Compound & Symmetry & System & Theory & Remark & eQV_zz/h at the ¹⁷O nucleus [MHz] & Asymmetry of the EFG tensor \\
\hline
monoclinic hafnium oxide & #14 & nearest-neighbor Ca_Hf–Nb_Hf pair, charge -2, spin 1/2, about C1 symmetry, nucleus: O with 3 Hf at 2.08 to 2.28 Å and 1 Nb at 2.27 Å, 2.27 Å from the atom with the most spin & HSE06 & the sign means little, as η is near 1 & -0.95 & 0.95 \\